DFT results

According to rev-vdW-DF2//r2SCAN+rVV10, the etch step (*Si)GeCl3 + *Si-Cl → *Si-*Si + GeCl4(g), where the two that stay were already bonded before the step (GeCl4 leaving, with a neighbour's Cl; once the site has reacted with 2 HCl) on chlorine-passivated Si0.5Ge0.5(100)-2×1 surface with a single Cl bonded to every dimer atom (at the Ge that starts bonded to Cl at 2.15, Cl at 2.15, Cl at 2.15 and Si at 2.43 Å, whose 2.43 Å bond breaks, 1.22 nm² cell) (remark: r2SCAN+rVV10 missed its lab check on barriers; includes the strain of a crowded layer; one random arrangement of the alloy) has an activation barrier of 1.58 eV and a max(E_later − E_earlier) over all pairs of states on the reaction pathway, desorption included of 1.77 eV.